{"compound": "low-density a-InGaZnO4 (ρ = 5.53 g/cm³)", "system": "H atom (neighbours Ga at 1.63 Å (which has 3 O), Zn at 1.79 Å (4 O); nearest O at 2.59 and 2.59 Å) at an O vacancy holding one H (charge +1; as H on metal; the missing O was bonded to 1 Ga and 2 Zn; nearest metals Ga at 1.7 Å, Zn at 1.8 Å, Zn at 2.4 Å, Zn at 3.3 Å and Zn at 3.4 Å)", "method": "HSE06 on r2SCAN geometries", "remark": "such values missed their lab check, which had only other elements; a learned potential made the glass", "C_Q (e²qQ/h) of ²H [MHz]": 0.081, "η (EFG)": 0.15}